DFT results

| Crystal | Symmetry | Case | Theory | Remark | Calculated band gap [eV] | lab value |
|---|---|---|---|---|---|---|
| Ag-Cu compound Ag$_{5}$Cu | P4/mmm | - | AM05 | - | 0.00 | - |
| Sc2VAsO8 | Amm2 | - | HSE06 | - | 4.79 | - |
| Sc-Ru-Cu-Sn compound ScRuCuSn | F-43m | - | HSE12s | - | 0.00 | - |
| platinum germanide PtGe$_{4}$ | P3$_{1}$21 | - | PBEsol | - | 0.00 | - |
| LaSi2 | I41/amd | on the lattice of CmSi2 | HISS | - | 0.00 | unstrained LaSi2 (tetragonal, I41/amd): band gap 0 eV (a metal, no gap) |
| Rb2Te5 | C2/m | - | HSE12s | - | 0.99 | - |
| NaHgSe | C2/m | -1% uniaxial strain along [001] | HSE06 | - | 1.88 | - |
| Al4GaSb5 | I-4 | - | mBJ | - | 1.61 | Al0.8Ga0.2Sb (alloy, F-43m): band gap 1.49 eV (300 K, cast ingot, p-type 8.6e17 to 2.8e18 cm-3, optical) |
| Y2Ni3AlGe4 | P-4m2 | - | HSE06 | - | 0.00 | - |
| Y$_{4}$SiO$_{8}$ | C2/m | - | r2SCAN | - | 4.05 | - |
| magnesium manganese carbide MgMn$_{2}$C | R3m | - | r²SCAN+rVV10 | - | 0.00 | - |
| GaAlN2 | Cm | +1.5% biaxial strain in the (100) plane, other dimensions held | r2SCAN | - | 3.19 | - |
| L12 TiCo3 | Pm-3m | -3% biaxial strain in the (110) plane | PBEsol+DMFT | - | 0.00 | - |
| Ni-Pt-Au-Cu compound Ni$_{3}$PtAu$_{2}$Cu$_{9}$ | Cm | - | HSE06 | - | 0.00 | - |
| PtS2 | Pnnm | on the lattice of NiS2 | mBEEF | - | 0.00 | unstrained PtS2 (P-3m1): band gap 0.95 eV (layer-type structure) |
| Hf$_{2}$S$_{2}$SeTe | Pm | Pm ordered phase, 40% dissimilar pairs | HSE06 | doubtful: a label or description may not fit the structure that was computed | 0.60 | - |